| Compound | Symmetry | Method | N(E) within ~0.2 eV of E_F [states/eV per atom] |
|---|---|---|---|
| TaW3C2N2 | Pmm2 | PBE | 0.216 |
| TaSi3C4 | P3m1 | r2SCAN+rVV10 | 0.278 |